Computed values

Within DFT-r2SCAN, tetragonal HfTi2Nb (P4/mmm, No. 123) is found to have an Im ε_inter at ħω = 3 eV of 15 and an Im ε_inter at ħω = 5 eV of 11.
tetragonal PdInGa5 (P4/mmm, No. 123) was studied in DFT-r2SCAN, where its resistivity × MFP, worst axis equals 9.60 ×10⁻¹⁶ Ω m².